{"formula": "(13-3) InAu2Te3 surface", "sg": "Cc, No. 9", "xc": "r2SCAN+rVV10", "surface formation energy [J m⁻²]": 0.38}
{"formula": "(201) E-phase NiTiSi surface", "case": "spin polarisation off", "xc": "r2SCAN", "surface formation energy [J m⁻²]": 2.62}
{"formula": "SrGe6N8", "sg": "Imm2", "case": "(301) surface", "xc": "r2SCAN", "remark": "may be polar", "surface formation energy [J m⁻²]": 1.60}
{"formula": "(116) Al2Ga2La surface", "sg": "I4/mmm, No. 139", "xc": "r2SCAN", "surface formation energy [J m⁻²]": 0.91}
{"formula": "Sc2Zr3N4", "sg": "P-3m1", "case": "(10-12) surface", "xc": "r2SCAN", "surface formation energy [J m⁻²]": 1.71}
{"formula": "(010) Ga2Mg2SrN4 surface", "sg": "Cm, No. 8", "xc": "r2SCAN", "surface formation energy [J m⁻²]": 1.67}
{"formula": "(01-12) InCu3Te4 surface", "sg": "P3m1, No. 156", "xc": "r2SCAN", "remark": "perhaps lowered by a distortion", "surface formation energy [J m⁻²]": 0.20}
{"formula": "BaRu4Sb12", "sg": "Im-3", "case": "(310) surface", "xc": "r2SCAN", "surface formation energy [J m⁻²]": 0.94}
{"formula": "Ba3TiO5", "sg": "I4/mcm", "case": "(100) surface", "xc": "r2SCAN", "surface formation energy [J m⁻²]": 0.68}
{"formula": "(001) GaCo4Mn3 surface", "sg": "I4/mmm, No. 139", "xc": "r2SCAN", "surface formation energy [J m⁻²]": 1.98}
{"formula": "(213) Si2BAs surface", "sg": "I-42d, No. 122", "xc": "r2SCAN+rVV10", "remark": "may be polar", "surface formation energy [J m⁻²]": 1.72}
{"formula": "(100) V2Bi24O41 surface", "sg": "P222, No. 16", "xc": "r2SCAN", "surface formation energy [J m⁻²]": 0.67}
{"formula": "(10-2) As4S4 surface", "sg": "C2/c, No. 15", "xc": "r2SCAN+rVV10", "surface formation energy [J m⁻²]": 0.19}
{"formula": "Bi2Sb2S3", "sg": "R-3m", "case": "(10-17) surface", "xc": "r2SCAN+rVV10", "surface formation energy [J m⁻²]": 0.60}
{"formula": "(0001) PbPd2K surface", "sg": "P63/mmc, No. 194", "xc": "r2SCAN", "surface formation energy [J m⁻²]": 0.37}
{"formula": "(100) TiK2TeS2 surface", "sg": "Cmcm, No. 63", "xc": "r2SCAN+rVV10", "surface formation energy [J m⁻²]": 0.34}